1. pristine W(110), reaction PC8H19O3* → C8H18 + PHO3* at a full inhibitor layer of octylphosphonic acid (bound by OctPO3H2 → PC8H18O3* + ½ H2; 5.4 per nm²), 1.48 nm² surface unit cell: r2SCAN+rVV10 Bader charge of the reacting W atom at the transition state 0.38 e, Bader charge of the reacting C atom at the transition state -0.37 e, Bader charge of the reacting P atom at the transition state 2.85 e